{"compound": "initially clean RuAl(110) after adsorption of 1.0 O atoms per nm²", "system": "reaction O(g) → O(surface), surface unit cell of 1.00 nm²", "method": "RPBE//r2SCAN+rVV10", "remark": "r2SCAN+rVV10 missed its lab check; r2SCAN+rVV10's magnetism here may be an artefact", "mean differential reaction energy over the range from zero to this coverage [eV]": -5.49}
{"compound": "alpha-quartz SiO2", "system": "Se substitutional on O (Se_{O}), net spin moment: 1 μB for charge +1, 0 μB for charge 0", "method": "HISS + one-dimensional multiphonon theory with HSE06 coupling", "remark": "such values missed their lab check badly, and real capture can be far faster", "direct multiphonon hole capture cross-section at room temperature, charge state 0 [cm²]": 3.3e-21}
{"compound": "amorphous-phase InGaZnO4", "system": "O atom (bonded to 2 Ga and 1 Zn at 1.81 to 1.94 Å), defect-free, melt-quenched sample 7", "method": "r2SCAN with semicore states", "remark": "such values missed their lab check; a learned potential made the glass", "¹⁷O quadrupolar coupling constant C_Q [MHz]": 4.69}
{"compound": "amorphous In-Ga-Zn oxide (In:Ga:Zn = 1:1:4)", "system": "O atom (bonded to 1 Ga and 3 Zn; 3.79 Å from the defect) at interstitial H (charge -1; as H on metal; nearest metals Zn at 1.7 Å, In at 1.9 Å, Zn at 2.5 Å, In at 2.9 Å and Zn at 3.2 Å)", "method": "LAK on r2SCAN geometries", "remark": "such values missed their lab check; a learned potential made the glass; usually not the lowest form at this charge", "¹⁷O quadrupolar coupling constant C_Q [MHz]": 1.65}
{"compound": "a free-standing (011) film of 8 cation layers cut from monoclinic (P21/c) Hf0.5Zr0.5O2", "system": "Hf and Zr in alternate planes, with 1 × (O replaced by 2 F) on each face per 38 Å² cell", "method": "r2SCAN+rVV10", "remark": "not checked against measurements", "mean bond length of F bound to 1 cation (at the face with the higher vacuum level) [Å]": 1.91, "mean Bader charge of F bound to 1 cation (at the face with the higher vacuum level) [e]": -0.69, "mean cation–F bond length for 2-coordinate F on the higher-vacuum-level side [Å]": 2.15, "avg. F Bader charge (bound to 2 cations, higher-E_vac face) [e]": -0.76, "mean cation–O bond length for 3-coordinate O on the higher-vacuum-level side [Å]": 2.11, "avg. O Bader charge (bound to 3 cations, higher-E_vac face) [e]": -1.31}
{"compound": "isolated Mo adatom on graphene", "system": "non-reacted adsorption configuration", "method": "DFT-PBEsol", "remark": "the same calculation in r2SCAN+rVV10 missed its lab check", "binding energy relative to the free atom (positive = bound) [eV]": 0.40}
{"compound": "amorphous HfO2 with 6.7 OH per nm²", "system": "reaction [I]* + Hf(NMe2)4 → NMe2* + [I]Hf(NMe2)3 (Hf(NMe2)4 = tetrakis(dimethylamido)hafnium) at a full inhibitor layer of iodoethane (bound by EtI → C2H5* + I*; 1.7 per nm²), less one molecule per cell,, 1.19 nm² cell, gas at 10 Pa", "method": "transition-state theory on rev-vdW-DF2//r2SCAN+rVV10", "remark": "not checked against measurements; from a constrained structure, not a true saddle; in the adsorbed product the ligand only bridges to the surface; one patch of a glass that a learned potential made; other bonds change too; the constraint may raise the top; the separated products may be too high; with estimated vibrations", "log10 of net reaction events per site per second at 150 °C, disregarding competing reactions": -5.8, "log10 of net reaction events per site per second at 250 °C, disregarding competing reactions": -5.9, "log10 of net reaction events per site per second at 350 °C, disregarding competing reactions": -5.8}
{"compound": "Bi adsorbed on free-standing single-layer 2H-WS2", "method": "r2SCAN+rVV10", "remark": "not checked against measurements", "binding energy of the free neutral atom to the sheet (positive if bound) [eV]": 0.28}
{"compound": "MoNCl4 adsorbed on Mo/N-terminated β-Mo2N(001)", "method": "optB88-vdW//rev-vdW-DF2", "remark": "the same calculation in rev-vdW-DF2 missed its lab check; some starts fell apart, so it may be short-lived", "E_form using solid Mo and HCl, NH3 and H2 gases as references [eV]": -6.34}
{"compound": "antiperovskite Y3TlC", "system": "r²SCAN geometry", "method": "DFT-r2SCAN", "remark": "its Fermi surface is small, so slight doping could change this greatly", "product of bulk resistivity and electron mean free path, ρ₀λ, for constant mean free path [×10⁻¹⁶ Ω m²]": 375}
{"compound": "Zn on Sn's site in free-standing monolayer SnS (puckered)", "method": "r2SCAN+rVV10", "remark": "an unsure charge correction; such values missed their lab check", "trap level E_t − E_v (2+/0) [eV]": -0.20, "trap depth E_c − E_t (2+/0) [eV]": 2.07, "position of the +2/0 defect transition level relative to E_vac [eV]": -5.15}
{"compound": "aqueous-phase hydrolysis of the Si-C linkage by H3O⁺ in the SiF3-CH3 cluster representing a low-κ organosilicate dielectric", "system": "no further explicit waters, etchant at 1 mol/L, direct path with no adduct", "method": "ωB97M-V/SMD//B3LYP-D4", "remark": "this method missed its lab check; with so few waters the separated reactants lie too high, so the etchant seems too reactive", "Gibbs free energy of association of the separated reactants into the reactant complex at 25 °C [kJ/mol]": 26.4, "Gibbs energy of the transition state relative to the separated reactants (Si-O forms, Si-C breaks and H transfer, 25 °C) [kJ/mol]": 188.6, "free energy of the product complex with respect to the isolated reactants at 25 °C [kJ/mol]": 44.7}
{"compound": "cubic ZrN", "space_group": "Fm-3m", "system": "free-standing 1.37 nm thick (100) film, 6-layer slab", "method": "RPBE on rescaled r2SCAN geometries", "remark": "this method missed its lab check on elements' work functions", "electron work function [eV]": 2.10}
{"compound": "amorphous Ga-Zn mixed oxide with a molar Ga-to-Zn ratio of 1:5", "system": "O atom (bonded to 1 Ga and 3 Zn at 1.83 to 2.18 Å), defect-free, melt-quenched sample 1", "method": "HSE06 on r2SCAN geometries", "remark": "such values missed their lab check; a learned potential made the glass", "¹⁷O quadrupolar coupling constant C_Q [MHz]": -3.10}
{"compound": "NEt3 adsorbed on Si0.5Ge0.5(100)-(2×1), with one H on each dimer atom", "system": "molecular adsorption, coverage 0.82 nm⁻²", "method": "RPBE-D3//r2SCAN+rVV10", "remark": "not checked against measurements; one random arrangement of the alloy", "energy of adsorption, negative when adsorption is favorable [eV]": -0.40}
{"compound": "isolated neutral N–Ir atom pair", "system": "state: lowest found, energy reference: free atoms", "method": "scalar-relativistic ωB97M-V", "remark": "not checked against measurements; lacks spin-orbit coupling, which matters here", "E_int at R = 1.4 Å [eV]": -3.375, "E_int at R = 1.5 Å [eV]": -4.800}
{"compound": "AsCl + O⁺ + 2e⁻ channel in the electron ionization of gas-phase AsOCl", "method": "r2SCAN-D4//ωB97X-D3(BJ)", "remark": "not checked against measurements", "thermodynamic energy threshold E_thr at 0 K [eV]": 18.90}
{"compound": "decomposition of adsorbed CCC to adsorbed C2 and adsorbed atomic carbon on Si-terminated NiSi2(111)", "method": "optB88-vdW//rev-vdW-DF2", "remark": "the same calculation in rev-vdW-DF2 missed its lab check; the surface itself rearranges", "activation energy from the adsorbed reactant [eV]": 1.68}
{"compound": "single Li atom on suspended pristine single-layer 1H-MoS2, 2% biaxial tension applied", "method": "r2SCAN+rVV10", "remark": "this method missed its lab check", "depth of the deepest binding site below the free-atom energy (positive if bound) [eV]": 2.23, "relative energy of the deepest site (zero: Li atom in its bulk) [eV]": -0.61}
{"compound": "amorphous Ga-Zn mixed oxide with a molar Ga-to-Zn ratio of 1:1", "system": "Ga atom (neighbours O at 1.79, 1.85 and 1.87 Å; nearest metal Ga at 2.60 Å; 1.61 Å from the defect) with the most spin in its sphere at an O vacancy (charge +1; the missing O was bonded to 3 Ga; nearest metals Ga at 1.6 Å, Ga at 1.9 Å, Ga at 2.7 Å, Zn at 3.2 Å and Zn at 3.2 Å)", "method": "HSE06 on r2SCAN geometries", "remark": "a learned potential made the glass; this form is never the stable one in HSE06", "N_s↑ − N_s↓ in the atom's PAW sphere [electrons]": 0.055, "atomic p spin population (PAW sphere) [electrons]": 0.099, "d component of the site-projected spin magnetisation (PAW sphere) [electrons]": 0.020}
{"compound": "gas-phase dissociation triaz → (CH3)2CHNN + NiPr", "system": "parent molecule: the neutral radical of the 1,3-diisopropyltriazenido ligand", "method": "ωB97M-V//ωB97X-D3(BJ)", "remark": "not checked against measurements", "0 K bond dissociation energy [eV]": 1.68}
{"compound": "amorphous In-Ga-Zn oxide (In:Ga:Zn = 3:2:1)", "system": "Zn atom (bonded to 5 O at 1.89 to 2.42 Å), defect-free, quenched sample 1", "method": "LAK on r2SCAN geometries", "remark": "such values missed their lab check; a learned potential made the glass", "⁶⁷Zn NQCC (C_Q) [MHz]": -24.8}
{"compound": "monoclinic (P21/c) HfO2 with Ce on 6.25% of the cation sites", "system": "clamped to the polar phase's (111) plane at -2% biaxial strain, in its own lowest orientation, one quasi-random Hf30Ce2O64 cell", "method": "DFT-PBEsol", "remark": "not checked against measurements; the monoclinic phase is strongly distorted", "theoretical E_g (counting any defect levels) [eV]": 2.28}
{"compound": "2Al+1Ga-backed N dangling-bond trap near Si3N4 on polar-face Al0.25Ga0.75N", "system": "0.8 Å into the Al0.25Ga0.75N from interface 2, the N face, (000-1), of Al0.25Ga0.75N against Si3N4, total charge 0, reaction: N-H + H′2 → N-H′ + HH′", "method": "DFT-HSE06", "remark": "one path at one site in one model; an end point may not be fully relaxed; the path dips below its end; not checked against measurements", "reaction energy (negative = exothermic) [eV]": 0.00}
{"compound": "B3-type AlN with cation-site occupancies of 8.33% Ca and 4.17% V", "system": "fully relaxed, single Al42Ca4V2N48 SQS", "method": "r2SCAN+rVV10", "unit-cell volume per cation site [Å3]": 21.88}
{"compound": "bilayer-stepped 4H-SiC(0001):H surface", "system": "reaction SiH2(g) + H* → SiH3* (insertion in a surface bond) at a surface C atom at a step's edge, surface cell area 2.62 nm²", "method": "r2SCAN+rVV10", "remark": "not checked against measurements; a barrierless path may exist; a structure isn't fully relaxed", "ΔE_TS with reactants at infinite separation as reference [eV]": 0.31}
{"compound": "rutile TiO2 with 2 Al for Ti and 1 O vacancy in 8 formula units", "system": "lowest arrangement found, (101) film at -1% biaxial strain, space group P1, the ideal rutile cell's axes, single domain at 0 K and fixed strain", "method": "DFT (LDA)", "remark": "the same calculation in r2SCAN+rVV10 missed its lab check; r2SCAN+rVV10 missed a lab check of how strain shifts anatase's soft mode; undoped rutile TiO2 comes out much too soft", "out-of-plane ΔP at 1 MV/cm (softer polarity) [μC cm⁻²]": 5.06, "energy density ∫E dP on charging to 1 MV/cm in the softer of the two out-of-plane directions [J/cm³]": 2.53}
{"compound": "SeF3 + F⁻ channel of DEA to gaseous SeF4", "method": "r2SCAN-D4//ωB97X-D3(BJ)", "remark": "not checked against measurements", "thermodynamic energy threshold E_thr at 0 K [eV]": 0.58}
{"compound": "excess fluorine atom in a-Ti35Al15N50", "system": "avg. over cells, w/o ZPE", "method": "DFT-r2SCAN", "remark": "not checked against measurements; a most stable site has a host atom moved to another place, and a lower one may have been missed; a learned potential made the glass", "energy change per atom on dissolving from F2 gas into the most stable site [eV]": -5.09}
{"compound": "the reaction SiF3I* → SiF3* + I* on Si-terminated tetragonal WSi2(112)", "method": "harmonic transition-state theory on RPBE//rev-vdW-DF2", "300 °C reverse rate constant per site at unit coverages, log10(k/s⁻¹)": -4.1, "log10 of the reaction probability per gas-surface collision at 300 °C": -9.2}
{"compound": "interstitial H in amorphous In-Ga oxide (In:Ga = 2:1)", "system": "180-atom sample no. 7", "method": "HSE06 (relaxed in HSE06) + transition-state theory with r2SCAN prefactors", "remark": "a learned potential made the glass; the activation energy is too high, to judge by measurements", "base-10 logarithm of the defect diffusivity in cm²/s at 100 °C in the +1 charge state": -20.0, "base-10 logarithm of the defect diffusivity in cm²/s at 200 °C in the +1 charge state": -15.9, "base-10 logarithm of the defect diffusivity in cm²/s at 300 °C in the +1 charge state": -13.4, "base-10 logarithm of the defect diffusivity in cm²/s at 400 °C in the +1 charge state": -11.6}
{"compound": "Rh(111) surface alloy with 25 at.% Ni in the outermost layer", "method": "RPBE", "remark": "the program warned about an electronic state; the added element's arrangement is assumed", "work function [eV]": 4.87}